HSE06 predicts that an O vacancy with added N near the interface of amorphous HfO2 on amorphous SiO2 (2.7 Å into the amorphous HfO2 from interface 1) (remark: one site in one model; this method missed its lab check) has an isotropic HFCC (14N) of the atom with the largest spin population, charge state 0 of 20.1 MHz. HSE06 predicts that O interstitial near SiO₂ on both polar faces of GaN (5.1 Å into the GaN from interface 2, the N face, (000-1), of GaN against SiO2, bonded to 4 Ga at charge +2, bonded to 3 Ga at charge -2) (remark: one site in one model; the defect moves or rebonds away from this site; this method missed its lab check) has an isotropic HFCC (14N) of the atom with the largest spin population, charge state +1 of 17.4 MHz. HSE06 gives a Ga vacancy near the interface of HfO2 on GaN(0001) (3.5 Å into the GaN from interface 1, the Ga face, (0001), of GaN against HfO2, at a site bonded to 4 N) (remark: one site in one model; this method missed its lab check) an isotropic HFCC (14N) of the atom with the largest spin population, charge state -2 of 37.0 MHz. HSE06 predicts that V_O with NH added near the interface between amorphous SiO₂ and β-Ga₂O₃(-201) (1.0 Å into the β-Ga2O3 from interface 1) (remark: one site in one model; the passivant doesn't stay bonded at the defect; this method missed its lab check) has an isotropic HFCC (14N) of the atom with the largest spin population, charge state +1 of 27.6 MHz.